{"compound": "Ga5Al3Sb8", "space_group": "P3m1", "method": "DSH", "theoretical band gap [eV]": 1.02}